First-principles data

amorphous Si3N4, surface groups: 4.3 NH2/nm² + 4.3 NH/nm², reaction N-H* + MoO2Cl2 → N-MoO2Cl* + HCl at a full inhibitor layer of trichloro(propyl)silane (bound by Si(nPr)Cl3 + H* → SiC3H7Cl2* + HCl; 2.6 per nm²), less one molecule per cell,, 1.16 nm² slab cell, gas phase at 10 Pa by transition-state theory on optB88-vdW//r2SCAN+rVV10 (remark: not checked against measurements; from a constrained structure, not a true saddle; its edge-sharing tetrahedra may be unusually reactive; one patch of a glass that a learned potential made; the slab has a lower form; with estimated vibrations) => Arrhenius activation energy of the reaction from the adsorbed state at 400 °C 1.08 eV, common logarithm of the forward reaction rate coefficient (per second, from the adsorbed state) at 400 °C 4.2, log10 of the reaction probability per surface collision at 400 °C -8.0
amorphous SiO2 with 4.1 OH per nm², reaction CH3O3S* + H2O → MeSO3H + OH* at a full inhibitor layer of methanesulfonic acid (bound by MeSO3H + OH* → CH3SO3* + H2O; 3.4 per nm²), 1.45 nm² cell, gas at 10 Pa by transition-state theory on optB88-vdW//r2SCAN+rVV10 (remark: r2SCAN+rVV10 missed its lab check on layers' densities and losses; one patch of a glass that a learned potential made; the slab has a lower form) => Arrhenius activation energy of the reaction from the adsorbed state at 250 °C 0.93 eV, common logarithm of the forward reaction rate coefficient (per second, from the adsorbed state) at 250 °C 1.7, log10(k_−1/s⁻¹) for the reverse step at 250 °C 6.1, Arrhenius activation energy of the gaseous product's desorption step, 250 °C 0.73 eV, log10(k_des/s⁻¹) of the gaseous product at 250 °C 10.7, log10 of the reaction probability per surface collision at 250 °C -8.6
W (110), bare, reaction Hf(NMe2)4 → C8H23HfN4* + H* (by C-H scission; Hf(NMe2)4 = tetrakis(dimethylamido)hafnium) at a full inhibitor layer of aniline (bound by aniline → C6H6N* + ½ H2; 2.0 per nm²), 1.48 nm² slab cell, gas phase at 10 Pa by transition-state theory on rev-vdW-DF2//r2SCAN+rVV10 (remark: not checked against measurements; its electronic state is in doubt; with estimated vibrations) => Arrhenius activation energy of the reaction from the adsorbed state at 250 °C 0.37 eV, common logarithm of the forward reaction rate coefficient (per second, from the adsorbed state) at 250 °C 4.9